First-principles data

compound; system; functional; remark; initial-state In 1s core-level shift (CLS) from the mean In binding energy in the defect-free film [eV]; In 1s binding energy shift without final-state effects, relative to the same atom in the absence of the defect [eV]
amorphous InGaO_x (In/Ga = 3/1); "In atom (bonded to 5 O; 2.54 Å from the defect) at interstitial H (charge +1; as a hydroxyl; nearest metals In at 2.5 Å, In at 2.7 Å, In at 2.9 Å, In at 3.2 Å and In at 3.3 Å)"; DFT-r2SCAN; "not checked against measurements; a learned potential made the glass; without the cell's charged background, about 0.2 eV higher per unit of positive charge; with the core hole its sign may differ"; 0.61; 0.23